Simulation summary

| formula | case | functional | mean bond length ⟨r⟩ of the stretching bonds [Å] | bond-projected interatomic force constant in Cartesian coordinates [eV/Å²] | d(H···Cl) [Å] |
|---|---|---|---|---|---|
| α-cristobalite SiO2(101) surface with 4.9 single silanol groups per nm² | band of the O-H stretch of hydrogen-bonded OH bonded to Si (one mode per cell) at the reacting site before the step O-HfCl3* + glycol → O-HfCl2(OCH2CH2OH)* + HCl (earlier: HfCl4 binds at O-H and loses Cl as HCl), slab model with a cell area of 1.6 nm² | r²SCAN+rVV10 | 0.969 | 45.3 | 2.26 |